{"compound": "Sb impurity at the (10-12) symmetric tilt boundary with [1-210] tilt axis in hexagonal close-packed Ru", "system": "one solute per 0.69 nm² of GB, occupying the most loosely packed Ru site", "method": "DFT (r2SCAN)", "remark": "this method missed its lab check", "E_seg relative to a substitutional site in bulk Ru (negative if bound) [eV]": -0.37}